Calculated properties

Calculations on Mg8InGa5 (space group I-4) with r2SCAN yield an average volume per atom of 20.8 Å³/atom.
With r2SCAN, we obtain for tetragonal Au<sub>4</sub>Hf (space group I4/m, tetragonal) a spectral extent of optical hyperbolicity of 0.00 eV and a mean imaginary dielectric constant ε₂ due to interband transitions at wavelengths of 800 to 2500 nm of 26.
With r2SCAN, we obtain for monoclinic AlBaH<sub>4</sub>I (space group C2/m, monoclinic) an unsigned quadrupole coupling constant (QCC) of Al of 5.94 MHz, a highest nuclear quadrupole resonance frequency of aluminum of 1.76 MHz, a zz component of the I electric-field-gradient tensor in its principal axis system of -7.27 ×10²¹ V/m², a (V<sub>xx</sub> − V<sub>yy</sub>)/V<sub>zz</sub> at the I site of 0.29, an unsigned quadrupole coupling constant (QCC) of I of 121 MHz and a highest nuclear quadrupole resonance frequency of iodine of 35.7 MHz.
Calculations on tetragonal Br<sub>5</sub>CdK<sub>3</sub> (space group I4/mcm, tetragonal) with r2SCAN+rVV10 yield an average volume per atom of 32.3 Å³/atom.
With r2SCAN+rVV10, we obtain for triclinic C<sub>7</sub>H<sub>12</sub>ClNO<sub>6</sub> (space group P-1, triclinic) a n(N 2p) per atom summed over filled states of 3.9, a centroid of the occupied N 2p PDOS (E<sub>VBM</sub> = 0) of -8.05 eV, a n(Cl 3p) per atom summed over filled states of 5.6 and a centroid of the occupied Cl 3p PDOS (E<sub>VBM</sub> = 0) of -1.58 eV.
With HSE06, we obtain for tetragonal C<sub>14</sub>H<sub>18</sub>Cl<sub>2</sub>HgN<sub>2</sub> (space group P-4b2, tetragonal) a calculated energy gap of 4.11 eV.
With r2SCAN, we obtain for orthorhombic NiPuS<sub>3</sub>Tl (space group Cmcm, orthorhombic) a modulus of the Ni atomic spin moment with SO coupling of 1.02 μ_B, a modulus of the Pu atomic spin moment with SO coupling of 4.05 μ_B, a modulus of the S atomic spin moment with SO coupling of 0.13 μ_B and a total spin moment (SOC included) of 2.85 μB per formula unit.
Calculations on monoclinic Au<sub>2</sub>Na<sub>3</sub>Sn<sub>4</sub> (space group C2/m, monoclinic) with r2SCAN yield an Au–Sn nearest-neighbor distance of 2.73 Å, a Na–Au nearest-neighbor distance of 3.06 Å and a Na–Sn nearest-neighbor distance of 3.18 Å.